1. Cr$_{2}$PI (#31): DFT (PBE) unit-cell edge length a 3.774 Å, lattice constant b 6.685 Å, c-axis lattice parameter 6.316 Å, theoretical density 5.458 g cm⁻³, average distance from each atom to its closest neighbor 2.560 Å, min. Cr–1NN distance 2.414 Å